Simulation summary

| formula | space group | case | theory | computed band gap E_g [eV] |
|---|---|---|---|---|
| Mo₂Pt₃ | P-3m1 | on the lattice of Mo2Ru3 | PW91 | 0.00 |